compound & space group & case & functional & r$_{min}$(I–Al), charge state q = 0 [Å] & off-centre displacement of the I atom at charge 0 [Å] \\
\hline
ordered AlSb$_{0.125}$As$_{0.875}$ & #216 & point defect $\mathrm{I_{As}}$, an ordered alloy, on the 4b site with 4 Al neighbours at a mean 2.48 Å & r²SCAN & 2.80 & 0.01 \\